We ran r²SCAN on Sc2ZnIn2 (space group Amm2) and found that its field gradient Vzz (Zn) is 3.87 ×10²¹ V/m², its field gradient's asymmetry (Zn) is 0.62, its quadrupole coupling size (Zn) is 11.4 MHz and its highest NQR line (Zn) is 3.22 MHz.

When RbGdCl4 (space group P2/c) is calculated with r2SCAN+rVV10, the field gradient Vzz (Rb) is -1.52 ×10²¹ V/m², the field gradient's asymmetry (Rb) is 0.92, the quadrupole coupling size (Rb) is 4.89 MHz, the highest NQR line (Rb) is 2.77 MHz, the field gradient Vzz (Gd) is 9.23 ×10²¹ V/m² and the field gradient's asymmetry (Gd) is 0.87.

We ran r2SCAN+rVV10 on K4LaAc3Se8 (space group R-3m) and found that its field gradient Vzz (La) is 3.47 ×10²¹ V/m², its field gradient's asymmetry (La) is 0.00, its quadrupole coupling size (La) is 17.3 MHz, its highest NQR line (La) is 3.70 MHz, its field gradient Vzz (Ac) is 10.0 ×10²¹ V/m² and its field gradient's asymmetry (Ac) is 0.21.

When Rb2KZrOF5 (space group I4mm) is calculated with r²SCAN, the field gradient Vzz (Rb) is 2.54 ×10²¹ V/m², the field gradient's asymmetry (Rb) is 0.74, the quadrupole coupling size (Rb) is 8.21 MHz, the highest NQR line (Rb) is 4.46 MHz, the field gradient Vzz (K) is -0.95 ×10²¹ V/m² and the field gradient's asymmetry (K) is 0.00.